Task: estimate the HSE06 on r2SCAN geometries result for a Ga atom (bonded to 4 O; 3.66 Å from the defect) at an O vacancy (charge 0; the missing O was bonded to 2 In and 2 Zn; nearest metals In at 1.5 Å, Zn at 2.3 Å, In at 2.3 Å, Zn at 3.3 Å and Ga at 3.4 Å) in low-density amorphous InGaZnO4 (5.24 g/cm³) (remark: such values missed their lab check; a learned potential made the glass).
Answer: nuclear quadrupole coupling constant C_Q of ⁷¹Ga 16.8 MHz